Computed values

Crystal; System; Theory; Result
gaseous SiCl3(NEtMe); -; PBE0-D3(BJ); "shortest Si-Cl distance (centre to ligand) 2.034 Å; longest Si-Cl distance (centre to ligand) 2.049 Å; Si-N distance (centre to ligand) 1.684 Å; intrinsic atomic orbital charge on the central Si 1.23 e; Bader charge on the central Si 3.01 e"
gaseous SiCl3(OiPr); name: trichloro(isopropoxy)silane; ωB97X-D3(BJ); "shortest Si-Cl distance (center to ligand) 2.016 Å; longest Si-Cl distance (center to ligand) 2.032 Å; Si-O distance 1.606 Å; smallest Cl-Si-Cl angle 107 degrees; largest Cl-Si-Cl angle 110 degrees; smallest Cl-Si-O angle 108 degrees"
gaseous SiCl3(dmae)⁻; doublet, anion of: trichloro(2-dimethylaminoethoxy)silane; ωB97X-D3(BJ); "shortest Si-Cl distance (center to ligand) 2.128 Å; longest Si-Cl distance (center to ligand) 2.304 Å; Si-O distance 1.669 Å; Si-N distance 2.892 Å; smallest Cl-Si-Cl angle 96 degrees; largest Cl-Si-Cl angle 159 degrees"
gaseous SiCl2(OSiH3)⁻; singlet, anion of: dichloro(siloxo)silicon; ωB97X-D3(BJ); "shortest Si-Cl distance (center to ligand) 2.225 Å; longest Si-Cl distance (center to ligand) 2.239 Å; Si-O distance (center to ligand) 1.698 Å; Cl-Si-Cl angle (at the central atom) 96 degrees; smallest Cl-Si-O angle (at the central atom) 96 degrees; largest Cl-Si-O angle (at the central atom) 97 degrees"
gaseous SiCl2(OH); name: dichloro(hydroxo)silicon; ωB97X-D3(BJ); "shortest Si-Cl distance (center to ligand) 2.040 Å; longest Si-Cl distance (center to ligand) 2.057 Å; Si-O distance 1.637 Å; Cl-Si-Cl angle 110 degrees; smallest Cl-Si-O angle 106 degrees; largest Cl-Si-O angle 110 degrees"